[r2SCAN] C substituting for Si at the coincidence interface of C54 TiSi2(001) with Ti-terminated TiN(111), one solute atom per 1.38 nm², matched at 7:19 surface cells, rotated by 4.2°, TiN strained by -3.1% and -3.6%, with a the shortest axis and c the longest (remark: this method missed its lab check; an idealized interface, with no sites tried inside the TiN; may not be fully relaxed; the host has moments that may be an artifact; the interface was relaxed in a higher electronic state; the fracture surfaces are metastable; the conductor would break within itself first): Rice-Wang change in work of separation per solute atom, solute on the TiSi2 fracture surface (negative if embrittling) = -0.73 eV, W_sep(segregated) − W_sep(clean) per unit area, solute on the TiSi2 fracture surface = -0.08 J/m^2
[PBEsol] Ta-doped Σ5 (001) twist grain boundary in fcc Cu, one solute atom per 0.64 nm² (remark: only its sign in r2SCAN was checked against measurements): Rice-Wang embrittlement energy per solute atom, signed negative for embrittlers and positive for cohesion enhancers, solute not redistributed after cleavage = 1.29 eV
[r2SCAN] C1 (CaF2-type) NiSi2 with Ru substituted on Si sites at the Σ11 (113)[1-10] symmetric tilt grain boundary, one solute atom per 0.72 nm² (remark: not checked against measurements; the cut leaves faces that lie above the crystal's plain ones): Rice-Wang embrittlement energy per solute atom, signed negative for embrittlers and positive for cohesion enhancers, solute not redistributed after cleavage = 2.08 eV, solute-induced change in work of separation, without solute migration to a more stable surface site = 0.46 J/m^2, FS segregation energy of the solute from a substitutional site in bulk NiSi2, solute remaining at the site exposed by cleavage (negative = bound) = 1.27 eV
[r2SCAN] Mn substituting for Co at the coincidence interface of Si-terminated CoSi2(111) with N-terminated wurtzite AlN(000-1), one solute atom per 1.10 nm², matched at 9:13 surface cells, rotated by 13.9°, AlN strained by 0.7% and 0.7% (remark: this method missed its lab check; an idealized interface, with no sites tried inside the AlN; the conductor would break within itself first; includes a transfer of charge that parted faces wouldn't have): Rice-Wang change in work of separation per solute atom, solute on the AlN fracture surface (negative if embrittling) = -1.23 eV, W_sep(segregated) − W_sep(clean) per unit area, solute on the AlN fracture surface = -0.18 J/m^2
[r²SCAN+rVV10] H at the coincidence interface of Cu(111) with two sheets of 2H-MoS2, one solute atom per 1.04 nm², matched at 19:12 surface cells, rotated by 6.6°, MoS2 strained by -0.2% and -0.2% (remark: the same calculation in r2SCAN missed its lab check; an idealized interface, with no sites tried inside the MoS2; includes a transfer of charge that parted faces wouldn't have): Rice-Wang change in work of separation per solute atom, solute on the MoS2 fracture surface (negative if embrittling) = 1.25 eV, W_sep(segregated) − W_sep(clean) per unit area, solute on the MoS2 fracture surface = 0.19 J/m^2
[RPBE] Mo substituting for Ir at the Σ3 (111)[1-10] symmetric tilt grain boundary in CsCl-type IrAl, one solute atom per 0.62 nm² (remark: not checked against measurements; the fracture surfaces are metastable): Rice-Wang change in work of separation per solute atom, solute at its most stable site on either fracture surface (negative if embrittling) = -0.75 eV
[RPBE] F-doped (11-24)[1-100] symmetric tilt GB in hcp Ru, one solute atom per 0.65 nm² (remark: only its sign in r2SCAN was checked against measurements): Rice-Wang change in work of separation per solute atom, solute at its most stable site on either fracture surface (negative if embrittling) = -3.90 eV
[PBEsol] RuAl(110)/O-terminated α-quartz SiO2(0001) coincidence interface with W substituted on Al sites, one solute atom per 1.26 nm², matched at 10:6 surface cells, rotated by 0°, SiO2 strained by 1.1% and -1% (remark: the same calculation in r2SCAN missed its lab check; an idealized interface, with no sites tried inside the SiO2; the partner has distorted; the interface was relaxed in a higher electronic state; the conductor would break within itself first; the fracture surfaces are metastable; the bare oxygen-rich face may have a lower form): Rice-Wang change in work of separation per solute atom, solute on the RuAl fracture surface (negative if embrittling) = 0.02 eV
[r2SCAN] indium at the Σ17 (530)[001] symmetric tilt boundary of bcc Mo, one solute atom per 0.87 nm² (remark: only its sign was checked against measurements): Rice-Wang embrittlement energy per solute atom, signed negative for embrittlers and positive for cohesion enhancers, solute not redistributed after cleavage = -1.35 eV, solute-induced change in work of separation, without solute migration to a more stable surface site = -0.25 J/m^2
[PBEsol] substitutional Zr on the Co site at the coincidence-site interface of Si-terminated CoSi2(111) and Ta-terminated WC-structured TaN(0001), one solute atom per 0.86 nm², matched at 7:12 surface cells, rotated by 10.9°, TaN strained by -2.2% and -2.2% (remark: the same calculation in r2SCAN missed its lab check; an idealized interface, with no sites tried inside the TaN; the conductor would break within itself first): Rice-Wang change in work of separation per solute atom, solute on the TaN fracture surface (negative if embrittling) = 1.39 eV
[r2SCAN] Mn at the Σ3 (111)[1-10] symmetric tilt grain boundary in fcc Ir, one solute atom per 0.77 nm² (remark: only its sign was checked against measurements): Rice-Wang change in work of separation per solute atom, solute at its most stable site on either fracture surface (negative if embrittling) = -0.18 eV, ΔW_sep per unit area with the solute on its preferred fracture surface, at the most stable site = -0.04 J/m^2
[RPBE] Ag substituting for Ni at the Σ3 (111)[1-10] symmetric tilt grain boundary in CsCl-type NiAl, one solute atom per 0.57 nm² (remark: not checked against measurements; the fracture surfaces are metastable): Rice-Wang change in work of separation per solute atom, solute at its most stable site on either fracture surface (negative if embrittling) = -1.53 eV